When I2Sn2Te (R-3m) is calculated with HSE06, the calculated E_g^dir is 1.27 eV and the calculated band gap in the presence of spin-orbit coupling is 1.07 eV.

We ran HSE06 on NaO12TaW3 (C2/c) and found that its calculated E_g^dir is 4.49 eV, its crystal density is 5.72 g/cm3 and its signed distance to the hull of all other phases (positive above) is 23 meV per atom.